GGA-PBEsol run on orthorhombic Ba2O9SrTi3 [Cmm2] finished: lattice constant a = 5.577 Å, lattice constant b = 16.71 Å, lattice constant c = 3.998 Å, density = 5.793 g/cm³, mean distance to the nearest neighbour = 2.080 Å, shortest distance from O to its first shell of neighbours = 1.852 Å
r²SCAN run on rhombohedral CCr2N [R-3m], spins ferromagnetic finished: net magnetic moment = 1.1 μB/atom
r²SCAN run on tetragonal PtRhW6 [P4/mmm], -2% biaxial strain in the (001) plane finished: lattice constant a = 3.881 Å, lattice constant c = 8.160 Å, density = 18.93 g/cm³, mean distance to the nearest neighbour = 2.744 Å, shortest distance from W to its first shell of neighbours = 2.744 Å, longest distance from W to its first shell of neighbours = 2.819 Å
GGA-PBE run on tetragonal ClFLi2 [P4/mmm], -1.5% uniaxial strain along [100] finished: lattice constant c = 4.662 Å, density = 2.170 g/cm³, mean distance to the nearest neighbour = 2.331 Å, shortest distance from Li to its first shell of neighbours = 2.331 Å, longest distance from Li to its first shell of neighbours = 2.368 Å, mean transverse strain = 0.269 %
revTPSS run on Fe2Cu2InAl [P-6m2] finished: density of states at the Fermi level = 0.915 states/eV per atom, spin polarisation near the Fermi level = -65.54 %, largest spin moment on one atom = 2.515 μB
GGA-PBE run on rhombohedral Fe6Se5Te [R3] finished: net magnetic moment = 0.0 μB/atom
GGA-PBE run on monoclinic LuO8ScTa2 [P2] finished: density = 7.910 g/cm³, mean distance to the nearest neighbour = 1.978 Å, lattice constant a = 4.937 Å, lattice constant b = 5.791 Å, lattice constant c = 5.216 Å, β of the conventional cell = 92.23 °
GGA-PBEsol run on Li3Pb [Fm-3m], on the lattice of Li3Au finished: density of states within about 0.2 eV of the Fermi level = 0.266 states/eV per atom, mean Fermi velocity = 9.412 10⁵ m/s
DFT-LDA run on orthorhombic GeNi6Si5 [Pmm2] finished: density of states within about 0.4 eV of the Fermi level = 0.285 states/eV per atom
DFT-LDA run on calcium chloride (CaCl2), 2D sheet, -1.5% uniaxial strain in its plane, at right angles to a shortest lattice vector (remark: doubtful) finished: mean electron effective mass = 0.90 m_e
GGA-PBEsol run on Pb3C2Ge [P3m1], at 2 GPa finished: density of states within about 0.2 eV of the Fermi level = 0.216 states/eV per atom
GGA-PBEsol run on rhombohedral NbO8Ru3 [R-3], -2.4% uniaxial strain along [1-100] finished: density of states within about 0.4 eV of the Fermi level = 0.661 states/eV per atom
rev-vdW-DF2 run on monoclinic PdSSe [P2_1/c], -1% uniaxial strain along [001] finished: volume = 21 Å³/atom
r²SCAN run on hexagonal strontium zirconium selenide (SrZrSe3) [P6_3/mmc] (remark: doubtful) finished: density of states within about 0.2 eV of the Fermi level = 0.091 states/eV per atom
MACE-MPA-0 (machine-learned potential) run on orthorhombic CaH8Mg3 [Immm], at 6 GPa finished: volume = 10 Å³/atom
PET-OMat-S (machine-learned potential) run on tetragonal Pd3PtSi4 [P4mm] finished: formation energy = -0.5 eV/atom
SevenNet-l3i5 (machine-learned potential) run on monoclinic CoHfNi2Si4 [Pm], +1.6% uniaxial strain along [100], other dimensions held finished: energy relative to the unstrained cell = 2.900 meV/atom, uniaxial stress, positive in tension = 4.113 GPa
GGA-PBEsol run on monoclinic S4WZr [C2] finished: computed band gap = 0.0 eV
LAK run on monoclinic PbS3Se3Zn5 [Cm], on the lattice of PbCd5S3Se3 finished: computed band gap = 2.1 eV
DFT-LDA run on orthorhombic manganese tetraboride (MnB4) [Immm], spins alternating (001) planes (remark: doubtful) finished: density of states within about 0.4 eV of the Fermi level = 0.211 states/eV per atom
DFT-LDA run on orthorhombic ordered Si1.5Ge0.5C [Imm2], -2% biaxial strain in the (001) plane finished: density of states within about 0.2 eV of the Fermi level = 0.125 states/eV per atom
PBE+D3(BJ) run on Sn4S5Se3 [Cm], Cm order with 33% unlike pairs (remark: doubtful) finished: mean electron effective mass = 0.31 m_e
GGA-PBE run on rhombohedral AlInO3 [R3c], at 15 GPa finished: lattice constant a = 5.103 Å, lattice constant c = 12.95 Å, density = 6.474 g/cm³, mean distance to the nearest neighbour = 1.909 Å, shortest distance from O to its first shell of neighbours = 1.866 Å, longest distance from O to its first shell of neighbours = 2.311 Å
GGA-PBE run on NbWO4 [Cmmm] finished: shear modulus (Hill average) = 121.9 GPa, Young's modulus (Hill average) = 315.8 GPa